Computed values

[PBEsol] anatase TiO₂ supercell of 16 formula units with 3 Ta and 1 Li substituting for Ti, most stable arrangement identified, unstressed, Pmm2 (No. 25), ideal anatase frame with a ≤ b (remark: not checked against measurements): unit cell parameter a = 3.792 Å, b lattice parameter = 3.820 Å, c lattice parameter = 9.613 Å, volume per f.u. = 34.81 Å³
[r²SCAN+rVV10] a free-standing (-111) film of 6 cation layers cut from monoclinic (P21/c) Hf0.5Zr0.5O2, Hf and Zr in alternate planes, with 2 H2O taken up on each face, doped with 1 Ge for Hf per 44 Å² cell, dopants in the second cation layer at the face with the higher vacuum level before doping (remark: not checked against measurements; sensitive to the arrangement of H; the k-mesh can miss a band edge): vacuum level minus VBM at the face whose vacuum level was higher before doping = 6.52 eV, IP (face with the lower vacuum level prior to doping) = 6.47 eV, EA on the side with the higher vacuum level before dopant incorporation = 2.52 eV, electron affinity at the face with the lower pre-doping vacuum level = 2.46 eV, calculated band gap (counting any surface states) = 4.0 eV
[ωB97M-V/SMD//B3LYP-D4] wet-etch step in which aqueous OH⁻ cleaves SiH₂(OH)-H at the Si-H bond, extra explicit waters: 3, etchant: 1 M, mechanism: associative (remark: this method missed its lab check): G_rel of the reactant complex (RC) at 25 °C, with the infinitely separated reactants set to zero = -12.0 kJ mol⁻¹, Gibbs free energy difference ΔG at 25 °C of transition state 1 (Si-O formation accompanied by H transfer) with respect to the sum of the isolated reactants = 42.8 kJ mol⁻¹, free energy of intermediate 1 (adduct) at 25 °C with respect to the separated reactants = 13.3 kJ mol⁻¹, Gibbs free energy of TS2 (Si–H bond cleavage) relative to the separated reactants at 25 °C = 44.2 kJ mol⁻¹, Gibbs free energy of the second intermediate (bond cleaved, new group on the central atom) relative to the separated reactants at 25 °C = 14.8 kJ mol⁻¹, G_rel of the 3rd TS (H transfer, T = 25 °C, zero at separated reactants) = 15.9 kJ mol⁻¹
[BEEF-vdW on rescaled rev-vdW-DF2 geometries] a layer of atomic N on the Al-terminated Al3Ta(110) surface, 4.3 N atoms/nm² (remark: the same calculation in rev-vdW-DF2 missed its lab check on pure metals): mean E_ads per N from NH₃(g) with release of 3/2 H₂(g), negative for exothermic adsorption = 0.16 eV
[r2SCAN] GaN(10-10) with a single NH₂ on each outermost Ga and a single H on each outermost N, recoil ejection of Ga(NH2) from the surface, 0.99 nm² cell, 0 K, initial velocity along the outward normal given to the whole Ga(NH₂) unit, which is anchored by 3 Ga-N bonds and whose Ga sits 2.47 Å below the top atom: mean gallium-nitrogen bond length to the surface before the kick = 1.96 Å, Ga-N bond distance internal to the group, pre-kick = 1.89 Å, mean internal N-H bond length of the group before the kick = 1.02 Å, initial net Bader charge of the group = 1.06 e, Bader partial charge on the recoil gallium atom before it is kicked = 1.63 e, average net atomic charge (Bader) per N atom bonded to it before the recoil is applied = -1.58 e
[CCSD(T)//ωB97X-D3(BJ)] gas-phase dissociative ionization e⁻ + In(MeCp)Me → InMe + MeCp⁺ + 2 e⁻ (remark: not checked against measurements; a ground state's spin is unsure): thermodynamic energy threshold E_thr at 0 K = 9.22 eV
[r2SCAN] Si vacancy on the Si-terminated (101) surface of ThSi₂-type LaSi₂, terminating atoms displaced, lowest energy found at the periodicity of the truncated bulk (remark: not checked against measurements; this form of the face wouldn't be stable in equilibrium): attempt frequency ν0 (Vineyard) along [010] = 1.8 THz, magnitude of the imaginary frequency at the saddle point, along [010] = 1.1 THz
[rev-vdW-DF2] Ni(EtCp)2 adsorbed on Ni/Si-terminated NiSi(111) precovered with 5.2 Cl per nm², in-plane cell area 1.54 nm² (remark: the layer rearranges into a higher form than its reference, and a lower one may exist; the search may have missed a lower arrangement of the layer): net Bader charge of the adsorbate = -0.73 e, work-function difference between the surface with and without the adsorbate = -0.90 eV, highest unscaled harmonic adsorbate frequency ω_max = 3154 cm-1
[PBEsol] dimerized Ge(100)-(2×1) slab with one Ge–SH and one Ge–H bond per dimer (all Ge–SH on the same side of the row), band of the rock of CH3 bonded to N (mixed with the antisymmetric deformation of CH3 bonded to N; the highest in wavenumber of 3 such; 3 modes per cell) at the reacting site after the step S-H* + Hf(NMe2)4 → S-Hf(NMe2)3* + HNMe2, in-plane cell area of 1.3 nm² (remark: not checked against measurements; the product may have lower forms): infrared intensity per cell for polarization perpendicular to the surface = 19 km/mol
[r2SCAN] amorphous-phase In₂O₃, O atom (bonded to 3 In; 3.08 Å from the defect) at an O vacancy with one H 3.3 Å away (charge -1; as H on metal; the missing O was bonded to 3 In; the metals nearest to the vacant site are In at 1.4 Å, In at 1.9 Å, In at 2.3 Å, In at 3.1 Å and In at 3.8 Å) (remark: such values missed their lab check; a learned potential made the glass; metals trap two of the electrons, and in HSE06 such forms are almost never as stable as charge +1): ¹⁷O quadrupolar coupling constant C_Q = 3.77 MHz, quadrupole asymmetry parameter η = 0.51
[PBEsol on HSE06 geometries] 2H-aluminum nitride, calcium-for-aluminum substitution (CaAl), charge +1, spin 1, about Cs symmetry, nucleus: Ca with 5 N at 2.16 to 2.85 Å, part of the defect, 2.23 Å from the atom with the most spin (remark: the sign means little, as η is near 1): calcium-43 NQCC = -2.59 MHz
[HSE06 ΔSCF on r²SCAN geometries] diamond cubic silicon (space group Fd-3m), bismuth–selenium defect pair (BiSi–SeSi), charge +1, atom: Bi with 3 Si at 2.63 Å and 1 Se at 3.21 Å, part of the defect (remark: such values missed their lab check, which had only other elements; one k-point can split like atoms by about 0.3 eV; the frozen core may make Bi's shifts too large): Bi 4f core-level shift with respect to Bi_Si in the +1 charge state = -0.77 eV
[PBEsol] S diffusion along the coincidence interface of Cu(111) with Si-terminated 3C-SiC(111), coincidence-site match of 13:9 surface cells, θ = 13.9°, SiC strain -1.4%, -1.4% (remark: the same calculation in r2SCAN missed its lab check; an idealized interface): diffusion activation energy along [-101], including any defect formation = 2.29 eV, diffusion activation energy along [1-21], including any defect formation = 2.29 eV
[PBEsol] NiAl (space group Pm-3m), randomly placed F atoms on Ni sites, 6.1 per 100 lattice sites, or 12% of the Ni sites (remark: many defects may have changed form on relaxing): typical spacing from one fluorine atom to the closest other fluorine atom = 3.64 Å, typical dNN(F→Ni) = 2.60 Å, typical dNN(F→Al) = 1.94 Å, typical spacing from one nickel atom to the closest other nickel atom = 2.77 Å, typical dNN(Ni→Al) = 2.43 Å, typical spacing from one aluminum atom to the closest other aluminum atom = 2.82 Å
[r2SCAN] amorphous-phase InGaZnO₄, In atom (bonded to 5 O; to 6 O without the defect; 2.66 Å from the defect) at an O vacancy (charge +2; the missing O was bonded to 2 In and 2 Ga; nearest metals In at 2.2 Å, Ga at 2.3 Å, Ga at 2.4 Å, In at 2.7 Å and Ga at 3.3 Å) (remark: not checked against measurements; a learned potential made the glass; without the cell's charged background, about 0.2 eV higher per unit of positive charge; with the core hole its sign may differ): initial-state contribution to the In 1s binding energy shift from the average over In atoms in the defect-free film = 0.35 eV, change in the atom's initial-state In 1s binding energy on introducing the defect = 0.38 eV
[PBEsol on rescaled r²SCAN geometries] tetragonal Ru₂Al₃ (space group I4/mmm), freestanding 0.71 nm (001) film, 5 atomic layers, Al termination top and bottom, bulk-truncated d12(Al–Ru) = 1.26 Å: electronic density of states at the Fermi energy, N(EF) = 0.180 states/(eV atom)